When Cu on Zn's site next to interstitial Li in wurtzite ZnO (P63mc) (charge 0) is calculated with DFT-r2SCAN (remark: such values missed their lab check, which had only other elements), the initial-state Zn 2p core-level shift (CLS) in binding energy vs. pristine bulk, mean over 3 atoms 3.1 Å from the defect centre is 0.21 eV, the initial-state Zn 2p core-level shift (CLS) in binding energy vs. pristine bulk, mean over 2 atoms 3.3 Å from the defect centre is 0.15 eV, the initial-state Zn 2p BE shift vs. pristine bulk (one atom at 3.5 Å from the defect center, lower-valued of 2 distinct environments there) is -0.03 eV and the initial-state chemical shift of the zinc 2p binding energy, referenced to the perfect lattice, for the atom with the higher value of 2 distinct kinds lying 3.5 Å from the centre of the defect is 0.35 eV.